Simulation summary

Within RPBE ΔSCF on r2SCAN+rVV10 geometries, a surface Al atom (bonded to 6 Ni and 2 Al, and to F of the adsorbate; 0.3 Å above the adsorbate-free surface's top heavy atom) beside adsorbed atomic F on clean NiAl(110) slab (coverage 1.08 per nm²) (remark: its lab check passed, but had no case like this) is found to have a core-level Al 2p3/2 binding-energy shift (relative to the substrate's own line) of 0.17 eV.
A surface Al atom (bonded to F and 4 O, and to F of the adsorbate; 1.8 Å below the adsorbate-free surface's top heavy atom) beside intact adsorbed CHF3 on amorphous Al2O3 bearing 7.2 fluorine atoms per square nanometer (coverage 0.90 per nm²) was studied in r2SCAN ΔSCF on r2SCAN+rVV10 geometries (remark: its lab check passed, but had no case like this; one small patch, and a learned potential made the glass; the surface is metastable, as it has a lower form), where its core-level Al 2p3/2 binding-energy shift (relative to the substrate's own line) equals 0.99 eV, its initial-state part of the Al 2p3/2 shift (relative to the substrate's own line) equals 0.76 eV and its final-state (screening) part of the Al 2p3/2 shift (relative to the substrate's own line) equals 0.23 eV.
An Al atom (bonded to 3 C, and to N of the surface) of intact adsorbed AlMe3 on clean AlN(10-10) slab (coverage 1.08 per nm²) was studied in PBEsol ΔSCF on r2SCAN+rVV10 geometries (remark: not checked against measurements; at best metastable, as a reacted form is lower), where its core-level Al 2p3/2 binding-energy shift (relative to Al bonded to 3 C in gaseous AlMe3) equals -1.60 eV.
A surface Al atom (bonded to 6 Ru and 4 Al, and to O of the adsorbate; 0.2 Å below the adsorbate-free surface's top heavy atom) beside intact adsorbed WOCl4 on clean RuAl(110) slab (coverage 1.00 per nm²) was studied in r2SCAN ΔSCF on r2SCAN+rVV10 geometries (remark: its lab check passed, but had no case like this; at best metastable, as a reacted form is lower), where its core-level Al 2p3/2 binding-energy shift (relative to the substrate's own line) equals 0.44 eV, its initial-state part of the Al 2p3/2 shift (relative to the substrate's own line) equals 0.47 eV and its final-state (screening) part of the Al 2p3/2 shift (relative to the substrate's own line) equals -0.03 eV.